Calculated properties

formula & symmetry & system & method & remark & transverse orbital magnetoresistance Δρ/ρ (averaged over three axes, with field times mean free path at 100 T nm) [%] & transverse orbital magnetoresistance Δρ/ρ (averaged over three axes, with field times mean free path at 1000 T nm) [%] & longitudinal orbital magnetoresistance Δρ/ρ (averaged over three axes, with field times mean free path at 100 T nm) [%] & longitudinal orbital magnetoresistance Δρ/ρ (averaged over three axes, with field times mean free path at 1000 T nm) [%] \\
\hline
cubic Sc$_3$GaC & Pm-3m & structure optimized with r2SCAN & r²SCAN + Boltzmann transport with a constant mean free path & not checked against measurements; its Fermi surface is small, so slight doping could change this greatly & 5.7 & 200 & 1.4 & 12 \\
tetragonal Zr$_4$NiP & P4/mcc & structure optimized with r2SCAN & r²SCAN + Boltzmann transport with a constant mean free path & not checked against measurements & 5.5 & 120 & 2.1 & 27 \\
orthorhombic LaRhZn & Pnma & at the r2SCAN equilibrium geometry, lattice constants ordered b < a < c & LAK + Boltzmann transport with a constant mean free path & not checked against measurements & 2.9 & 57 & 1.3 & 26 \\
Chevrel-phase Mo$_3$S$_4$ & - & structure optimized with r2SCAN & LAK + Boltzmann transport with a constant mean free path & not checked against measurements & 2.1 & 57 & 1.0 & 25 \\